DFT results

InSc3N4 (R3m), +3.6% biaxial strain in the (0001) plane, other dimensions held / DFT (PBEsol) / conduction-band effective mass 0.28 m_e
Cu6V2S4TeSe3 (Cm), +0.5% equibiaxial strain in (001) / DFT (PBEsol) (remark: doubtful) / conduction-band effective mass 1.45 m_e
cubic double perovskite Ba2BiTaO6 / DFT (r2SCAN) / conduction-band effective mass 0.78 m_e
Hf2ZrPbO8 (P-42m) / DFT (PBEsol) / conduction-band effective mass 0.89 m_e